| Formula | Space group | Case | Theory | Remark | Result |
|---|---|---|---|---|---|
| initially clean Ag(111) after adsorption of 6.9 N atoms per nm² | - | A = 0.86 nm² per surface cell | RPBE//r2SCAN+rVV10 | a rebuilt layer, which a real surface needn't reach; r2SCAN+rVV10 missed its lab check on level shifts | work function Φ 5.69 eV; change in surface work function compared with the surface before modification 1.43 eV |
| the asymmetric 48.9° grain boundary (1 -4 0)/(-10 -2 7) (Σ51) in fluorite PtAl2 | - | - | RPBE | not checked against measurements | grain boundary energy 0.86 J/m² |
| reaction Al(hfac)* → Al* + hfac* on Al/Cu-terminated θ-CuAl2(101) | - | hfac: hexafluoroacetylacetonate | rev-vdW-DF2 | this method puts whole depositions too far uphill; the surface itself rearranges | energy of reaction with all species adsorbed separately 0.46 eV |
| amorphous Al2O3 with no adsorbates or capping groups | - | etch step CF4(g) → CF3 (on 1 Al and 1 O) + F (on 1 Al) (CF4 breaking its C-F bond), 1.11 nm² slab model | r2SCAN+rVV10 | not checked against measurements; one patch of a glass that a learned potential made | activation energy E_a with respect to the adsorbed reactant state 1.44 eV; transition state energy E_TS referenced to the free reactants 1.11 eV; reverse barrier 3.62 eV; overall barrier height (largest energy of any state relative to any preceding state) 1.44 eV |
| a-SiO2 with F at an areal density of 4.1 × 10¹⁴ cm⁻² | - | etch step (*O)SiF3 + NF3(g) → *ONF2 + SiF4(g) (NF3 breaking the last Si-O back bond; once the site has reacted with 1 HF), reacting Si initially has nearest neighbors F at 1.56, 1.57 and 1.57 Å and O at 1.61 Å and loses its bond to the one at 1.61 Å, 1.45 nm² cell | r2SCAN+rVV10 | not checked against measurements; one patch of a glass that a learned potential made; one site of one small amorphous model; the surface is metastable, as it has a lower form | E_ads of the reactant (negative if bound) -0.21 eV; overall reaction energy (isolated reactants to isolated products) -0.16 eV; energy of the separated products relative to the separated reactants for the best site found -0.34 eV; final-state energy relative to the separated reactants (products still adsorbed) -0.53 eV |
| Mg/W co-substituted Pca2₁ ZrO2 (Mg on 6.25% of cation sites, W on 6.25% of cation sites) | - | zero stress, single Zr28Mg2W2O64 SQS, lowest-energy unconstrained switching path found, 32 f.u. reversed | PBEsol | not checked against measurements | barrier height for polarization switching 21.9 meV per formula unit |
| clean silicon (001) surface with a 2×1 reconstruction | - | reaction GeH3CH3(g) → GeH2CH3* + H* (dissociative adsorption) at facing atoms of two dimer rows (bare Si and bare Si), lateral cell area of 2.36 nm² | r2SCAN+rVV10 | a state with two lone dangling bonds may have a lower, spin-polarized form | bond distance of the new Ge-Si bond in the product state 2.38 Å; bond distance of the new H-Si bond in the product state 1.49 Å |
| Ge–Ge oxidation in GeH2(OH)–GeH3 (Ge cluster model) by ClO⁻(aq) | - | 3 additional explicit water molecules, 1 M etchant, stepwise oxidation | ωB97M-V/SMD//B3LYP-D4 | this method missed its lab check; only the oxidant's O transfer was searched, and its Cl transfer may be much faster; ωB97M-V's barriers for Ge and SiGe are far above those from measured etch rates | Gibbs free energy barrier at 25 °C (largest rise from the reactants or any preceding minimum) 94.8 kJ mol⁻¹; per-bond log10 TST rate (rate in s⁻¹) for 1 M etchant at T = 25 °C -3.8; decimal logarithm of the second-order Eyring rate coefficient per bond in dm³ mol⁻¹ s⁻¹ at 25 °C and infinite dilution -3.8 |
| beta-Ga2O3 | C2/m | In on Ga's site next to S on O's site, charge +1, spin 1/2, on the O site with 3 Ga at a mean 1.91 Å and the Ga site with 6 O at a mean 2.00 Å, about C1 symmetry, nucleus: O with 3 Ga at 1.89 to 2.09 Å, 2.39 Å from the atom with the most spin | HSE06 | this charge is never the stable one; the sign means little, as η is near 1 | quadrupolar coupling constant χ of oxygen-17 4.45 MHz; quadrupolar asymmetry parameter η_Q 0.91 |
| fluorinated (-111) facet of m-HfO2 carrying 18.3 F per square nanometre | - | ligand transfer F* + Al(CH3)3 → CH3* + AlF(CH3)2, which hands CH3 to a top Hf atom (originally bonded to 5 F and 3 O; already with 1 CH3 in place of as many F), A = 1.31 nm² per surface cell | ωB97M-V//r2SCAN+rVV10 | not checked against measurements; the starting surface has a lower form; the surface is metastable, as it has a lower form | reactant adsorption energy before reaction (negative means binding) -0.82 eV; energy change of reaction at infinite separation of reactants and products, using the lowest-energy form of the surface found 0.66 eV |
| adsorbed H2O on Ir(100) | - | - | detailed balance with unit sticking on rev-vdW-DF2 | this method missed its lab check on binding energies | common logarithm of the desorption rate coefficient k_des in s⁻¹ at 200 °C 9.5; common logarithm of the desorption rate coefficient k_des in s⁻¹ at 300 °C 10.3; common logarithm of the desorption rate coefficient k_des in s⁻¹ at 400 °C 10.9 |
| trigonal lithium niobate | - | Ir at the Nb position (Ir_Nb), using elemental reference phases for the atomic chemical potentials | HSE06 | a hybrid suits this metal reservoir poorly; not checked against measurements | formation energy E_f of the defect with charge 0 for a Fermi level at the top of the valence band 8.45 eV; formation energy E_f of the defect with charge -1 for a Fermi level at the top of the valence band 11.10 eV; formation energy E_f of the defect with charge -2 for a Fermi level at the top of the valence band 14.12 eV |